DFT results

compound, system, functional, remark, smallest pseudocubic lattice constant [Å], intermediate axis length of the pseudocubic unit cell [Å], largest of the three pseudocubic cell lengths [Å]
antipolar orthorhombic Pbca ZrO₂ with a barium cation fraction of 3.12% and a compensating oxygen-vacancy concentration of 1.56% of O sites, "lattice-matched to the polar phase's (111) plane under +2% biaxial strain, own minimum-energy orientation, cation disorder from a single Zr₃₁BaO₆₃ SQS", GGA-PBEsol, not checked against measurements, 5.089, 5.140, 5.315
monoclinic (P21/c) ZrO2 with Y on 9.38% of the cation sites and V on 9.38% of the cation sites, "stress-free, one quasi-random Zr26Y3V3O64 cell", HSE, not checked against measurements, 5.144, 5.165, 5.382
monoclinic P21/c Hf₀.₅Zr₀.₅O₂, "lattice-matched to the polar phase's (101) plane under +2% biaxial strain, own minimum-energy orientation, cation disorder from a single Hf₁₆Zr₁₆O₆₄ SQS", r2SCAN+rVV10, not checked against measurements, 5.014, 5.106, 5.141
"Gd/Nb-codoped ZrO₂ in the antipolar Pbca phase, 12.5 cation% Gd and 12.5 cation% Nb", "0 GPa, Zr₂₄Gd₄Nb₄O₆₄ quasirandom supercell, single configuration", r²SCAN, not checked against measurements, 5.070, 5.128, 5.284
"Hf₀.₇₅Zr₀.₂₅O₂ with the monoclinic P21/c structure, Sr acceptors on 3.12% of the cation sublattice, O-site vacancies (1.56%) providing charge compensation", "0 GPa, Hf₂₃Zr₈SrO₆₃ quasirandom supercell, single configuration", GGA-PBEsol, not checked against measurements, 5.119, 5.196, 5.293
"aluminum–silicon co-doped tetragonal ZrO₂ (P42/nmc), on 6.25% and 3.12% of cation sites respectively, with 1.56% of O sites vacant as compensation", "0 GPa, Zr₂₉Al₂SiO₆₃ quasirandom supercell, single configuration", r²SCAN, "not checked against measurements; the tetragonal cell is distorted, and is tetragonal only on average", 5.076, 5.080, 5.205
tetragonal (P42/nmc) ZrO2 with Gd on 12.5% of the cation sites and Ta on 12.5% of the cation sites, "stress-free, one quasi-random Zr24Gd4Ta4O64 cell", r²SCAN, not checked against measurements, 5.132, 5.146, 5.230
"tetragonal (P42/nmc) phase of Hf₀.₅Zr₀.₅O₂ doped with Zn on 9.38% of cation sites, with 4.69% of the O sites vacant for charge compensation", "0 GPa, Zr₁₅Hf₁₄Zn₃O₆₁ quasirandom supercell, single configuration", r²SCAN, "not checked against measurements; the tetragonal cell is distorted, and is tetragonal only on average", 5.077, 5.123, 5.140